Compound & Space group & Theory & Result \\
\hline
Ni$_5$B$_2$ & C2/c & r2SCAN & lowest optical vibration at Γ 105 cm⁻¹; highest vibration at Γ, without the longitudinal shift 652 cm⁻¹ \\
YVO$_3$ & Pnma & r2SCAN+U & lowest optical vibration at Γ 117 cm⁻¹ \\